Computed values

non-crystalline HfO2 with 6.7 surface OH groups per square nanometer, reaction O-H* + Hf(NMe2)4 → O-Hf(NMe2)3* + HNMe2 (Hf(NMe2)4 = tetrakis(dimethylamido)hafnium) at a full inhibitor layer of butylamine (bound by BuNH2 + OH* → C4H10N* + H2O; 4.2 per nm²), 1.19 nm² of surface per supercell by optB88-vdW//r2SCAN+rVV10 (remark: not checked against measurements; a surface atom is drawn up, over an unknown barrier; an unconfirmed saddle; one patch of a glass that a learned potential made) → ΔE‡ relative to the separated reactants 1.38 eV, Ea from the adsorbed state 2.40 eV, ETS(inhibited) − ETS(uninhibited), each at its best site 3.39 eV
InGaZnO4 in the amorphous phase, O atom (bonded to 1 In and 2 Ga; 2.96 Å from the defect) at interstitial H (charge -1; as a hydroxyl; nearest metals Ga at 2.2 Å, Ga at 2.5 Å, Ga at 2.7 Å, Zn at 2.8 Å and In at 3.0 Å) by r²SCAN (remark: such values missed their lab check; a learned potential made the glass; metals trap two of the electrons, and in HSE06 such forms are almost never as stable as charge +1; includes a lasting rearrangement of the glass) → electric quadrupole coupling constant C_Q of the O-17 nucleus 5.17 MHz, EFG tensor asymmetry 0.89
diamond cubic Si (Fd-3m), Al on Si's site next to Au on Si's site, net spin 1 μB at charge +1 and 2 μB at charge 0 by HISS (remark: the spin is unsure; such values missed their lab check) → Eem^vert (e⁻ capture, initial q = +1) 1.12 eV, E_abs for electron photoemission to the conduction band from q = 0 (vertical) 1.33 eV, vertical PL energy, valence band hole captured by the defect at q = 0 0.09 eV, E_opt (vertical), hole photoionization to the valence band from charge +1 0.30 eV
one Na atom on free-standing pristine monolayer 1T-SnS2 by r2SCAN+rVV10 (remark: this method missed its lab check) → −ΔE_ads at the most stable site, relative to the free atom 2.37 eV, transition-state energy relative to the isolated atom, for passage through the sheet 1.65 eV, most favourable site energy per Na atom relative to bulk Na -1.24 eV, energy of the penetration transition state referenced to bulk Na 2.78 eV
ZnO in the flat-layer P6_3/mmc-type hexagonal structure (planarity imposed), 75% of cation sites occupied by Mg, fully relaxed, single Mg36Zn12O48 SQS by r²SCAN (remark: not checked against measurements) → ΔE vs. wurtzite (B4) -41.0 meV per formula unit
clean (111) surface of platinum, reaction Ru(dmbd)(CO)3 → Ru(dmbd)(CO)2* + CO* (Ru(dmbd)(CO)3 = tricarbonyl(2,3-dimethylbutadiene)ruthenium), 1.07 nm² of surface per supercell by rev-vdW-DF2//r2SCAN+rVV10 (remark: not checked against measurements; its electronic state is in doubt) → energy of the adsorbed products relative to the separated reactants, with surface annealing -3.55 eV
N adsorbed on free-standing single-layer 2H-WS2 by HSE → most stable charge state for EF at midgap 0.00 e, highest stable charge state 1 e, lower end of the range of stable charges -1 e
gaseous MgMe2, name: dimethylmagnesium by B2GP-PLYP-D3(BJ)//ωB97X-D3(BJ) (remark: not checked against measurements; the ion is at best metastable) → EA (adiabatic) 0.02 eV, anion vertical detachment energy 0.39 eV
otherwise H-terminated Si(001)-(2×1), reaction SnH3* + H* → SnH2* + H2(g) (elimination from an adsorbed fragment; the group's H leaves with the other site's H) at the two atoms of one dimer (Ge-SnH3 and Ge-H), simulation box cross-sectional area: 2.36 nm2 by HSE06-D3(BJ)//r2SCAN+rVV10 (remark: not checked against measurements; the path's product lies well above the lowest) → activation barrier for the reverse reaction, starting from the adsorbed products 0.05 eV, overall barrier height including desorption, max(Ej − Ei) over all states i and later states j 1.78 eV
Ir3MgSi7 (R-3c), r2SCAN-relaxed structure by HSE06 + Boltzmann transport with a constant relaxation time (remark: the same calculation in r2SCAN missed its lab check on Hall coefficients for a constant mean free path) → initial slope dρ_H/dB of the ordinary Hall resistivity for B ∥ a at 295 K (negative if electron-like) 7.67 ×10⁻¹⁰ m³/C, normal Hall coefficient at 295 K in a weak magnetic field parallel to c (negative for n-type conduction) 9.75 ×10⁻¹⁰ m³/C, ordinary Hall coefficient R0 in the weak-field limit at 295 K, averaged over directions (negative for electron-like carriers) 8.36 ×10⁻¹⁰ m³/C
amorphous InGaZnO_x (In/Ga/Zn molar ratio 2/1/1), O atom (bonded to 1 In and 3 Zn; 3.12 Å from the defect) at an O vacancy (charge +2; the missing O was bonded to 2 In, 1 Ga and 1 Zn; nearest metals In at 2.1 Å, Zn at 2.4 Å, Ga at 2.4 Å, In at 2.7 Å and In at 3.5 Å) by LAK on r2SCAN geometries (remark: such values missed their lab check; a learned potential made the glass; the structure isn't a minimum in HSE06) → electric quadrupole coupling constant C_Q of the O-17 nucleus -3.37 MHz
amorphous InGaZnO_x (In/Ga/Zn molar ratio 3/1/2), In atom (neighbours O at 2.08, 2.11, 2.13, 2.21 and 2.22 Å; H at 2.08 Å; nearest metal Zn at 3.09 Å; 2.08 Å from the defect) at interstitial H (charge 0; as H on metal; nearest metals Zn at 1.9 Å, In at 2.1 Å, In at 2.4 Å, Zn at 2.8 Å and In at 3.3 Å) by r²SCAN (remark: a learned potential made the glass; the structure isn't a minimum in HSE06; this method's Ga and In couplings were 30 to 70% too small in two measured radicals; the isotropic part lacks core polarization; this form is never the stable one in HSE06) → isotropic hyperfine interaction with the indium-115 nucleus -240 MHz, principal value of A(¹¹⁵In) with the smallest magnitude -227 MHz, intermediate-magnitude principal value of the ¹¹⁵In hyperfine tensor -244 MHz, principal value of A(¹¹⁵In) with the largest magnitude -249 MHz
cubic SiC (3C, F-43m) with 3.7% of the carbon atoms replaced by tin (1.8×10²¹ cm⁻³), neutral dopants in a periodic supercell, undoped r2SCAN lattice parameters, without SOC by HSE06 on r2SCAN geometries (remark: not checked against measurements; the valence band edge is ill-defined) → mean energy of the Sn p level in the valence band (above the valence band edge) -0.11 eV, bottom of the Sn p level in the valence band (above the valence band edge) -0.17 eV, top of the Sn p level in the valence band (above the valence band edge) -0.07 eV, filling of the Sn p level in the valence band 100 %, share on Sn of the Sn p level in the valence band 42 %
intermediate of the gas-phase ligand exchange Rh(C2H4)2Cp + Al(CH3)3 → Rh(C2H4)2(CH3) + Al(CH3)2Cp, total spin 0, having both the existing and the new bonds by ωB97X-D3(BJ) → separation of the aluminum and carbon atoms between which the reaction forms a bond 2.16 Å, Mayer bond index of the Al-C bond that the reaction creates 0.73
reaction Ti(N(CH3)2)(NH2)* → Ti(N(CH3)2)* + NH2* on N/Ti-terminated TiN(100) by harmonic transition-state theory on r2SCAN+rVV10//rev-vdW-DF2 (remark: the same calculation in rev-vdW-DF2 missed its lab check on barriers; the saddle has no imaginary mode on a rigid slab) → log10 of the forward rate constant in s⁻¹ at 200 °C -9.0, log10 of the forward rate constant in s⁻¹ at 300 °C -5.2, log10 of the forward rate constant in s⁻¹ at 400 °C -2.6, log10 of the site-normalized backward rate constant in s⁻¹ at unit coverages, 300 °C 10.2
gaseous MoF5(SH)⁻, doublet, anion of: pentafluoro(sulfanyl)molybdenum by ωB97X-D3(BJ) → maximum F-Mo-S angle 179 deg
hydrogenated amorphous silicon carbide (SiC:H) with 42% H (modelled as Si40C44H60), reaction Si-Si + HF → Si-F + H-Si of one molecule with one Si-Si bond, at one 2.21 Å bond picked as typical, with the attacked Si bonded to 1 H, 2 C and 1 Si, and the leaving Si to 3 C and 1 Si at angles of 88°, 100° and 115° to the bond by r2SCAN on r2SCAN+rVV10 geometries (remark: barely checked against measurements; the glass is a bond-switching model; other bonds change too; probably about 0.2 eV too low, to judge by coupled cluster on molecules; the attacked bond doesn't fully break) → saddle-point energy (isolated molecule + pristine glass taken as zero) 1.72 eV, E_act with respect to the molecule's most favorable state next to the bond 2.00 eV
non-crystalline Al2O3 with 7.2 surface OH groups per square nanometer, reaction [C6H5N]H* + Mo(NMe2)4 → [C6H5N]Mo(NMe2)3* + HNMe2 (Mo(NMe2)4 = tetrakis(dimethylamido)molybdenum) at a full inhibitor layer of aniline (bound by aniline + OH* → C6H6N* + H2O; 4.5 per nm²), less one molecule per cell,, 1.11 nm² of surface per supercell by optB88-vdW//r2SCAN+rVV10 (remark: not checked against measurements; one patch of a glass that a learned potential made; the slab has a lower form) → E(adsorbed products) − E(separated reactants) 1.08 eV
indium gallium oxide (amorphous, 3 In per 1 Ga), hydroxyl's O at interstitial H (charge +1) by r2SCAN with half a core hole (remark: such values missed their lab check; a learned potential made the glass; some sites aren't minima in HSE06; some sites include a lasting rearrangement of the glass) → O K-edge absorption centroid shift relative to the same atom without the defect, averaged over 16 sites 1.46 eV, O K-edge XAS center-of-mass shift relative to the same atom with no defect (bottom of the range over 16 sites) 1.17 eV, maximum signed shift among 16 sites of the O K-edge NEXAFS centroid from that of the same atom in the defect-free cell 2.02 eV, 1σ scatter of the O K-edge XAS center-of-gravity shift over 16 sites 0.23 eV, ⟨ΔE_centroid⟩ (O K-edge XAS, same atom with defect minus without, mean over the 4 sites bonded to 2 In and 1 Ga) 1.36 eV, shift of the centroid of the O K-edge absorption (relative to the same atom without the defect, mean over the 9 sites where it's bonded to 3 In) 1.52 eV
H atom elimination from V(O)H3 upon gas-phase electron capture to leave the V(O)H2⁻ anion by CCSD(T)//ωB97X-D3(BJ) (remark: not checked against measurements; some of this molecule's thresholds have a large triples correction) → thermodynamic threshold energy at 0 K 0.39 eV
tungstia (WO3) (P2_1/c), boron at an interstitial site by r²SCAN (remark: the spin is unsure; a lower state may be missing; this charge state isn't settled) → local magnetic moment on the B atom in charge state +2, within its PAW sphere 0.00 μ_B
amorphous In-Ga oxide (In:Ga = 1:1), O atom (bonded to 2 In and 1 Ga at 1.83 to 2.13 Å), defect-free, quenched sample 3 by HSE06 on r2SCAN geometries (remark: such values missed their lab check; a learned potential made the glass) → electric quadrupole coupling constant C_Q of the O-17 nucleus 5.68 MHz
amorphous Ga-Zn oxide (Ga:Zn = 5:1), Ga atom (neighbours O at 1.82, 1.84 and 1.91 Å; H at 1.62 Å; nearest metal Zn at 3.03 Å; 1.62 Å from the defect) at an O vacancy holding one H (charge 0; as H on metal; the missing O was bonded to 3 Ga; nearest metals Ga at 1.7 Å, Ga at 2.2 Å, Ga at 2.3 Å, Zn at 3.2 Å and Ga at 3.5 Å) by LAK on r2SCAN geometries (remark: a learned potential made the glass; this form is never the stable one in HSE06) → site-projected s spin magnetisation (PAW sphere) 0.042 electrons, p component of the local spin magnetization in the PAW sphere 0.045 electrons, on-site d spin population (PAW sphere) 0.004 electrons
Mo vacancy on Mo/Si-terminated A15 Mo3Si(100), most stable termination, unreconstructed by r2SCAN + transition-state theory with r2SCAN vibrations (remark: this method missed its lab check on pure metals' adatoms) → log10 of the single-defect diffusivity D in cm²/s at T = 300 °C along the faster of two orthogonal in-plane directions -14.7, log₁₀[δs Ds/(cm³ s⁻¹)] for surface mass transport at T = 100 °C along the faster of two perpendicular surface axes, stoichiometric bulk composition -40.5, log₁₀[δs Ds/(cm³ s⁻¹)] for surface mass transport at T = 300 °C along the faster of two perpendicular surface axes, stoichiometric bulk composition -29.0, log₁₀[δs Ds/(cm³ s⁻¹)] for surface mass transport at T = 400 °C along the faster of two perpendicular surface axes, stoichiometric bulk composition -25.9